Calculated properties

formula	space group	method	elastic Debye temperature [K]
Zr3Bi2Sn	#63	r²SCAN	243.4